Calculations on a Sb atom occupying a W lattice site (SbW) in Ta<sub>2</sub>WN<sub>3</sub> [P3, No. 143] (substituted fraction x = 1/6) with optB88-vdW yield a density of states within about 0.4 eV of the Fermi level of 0.311 states/eV per atom.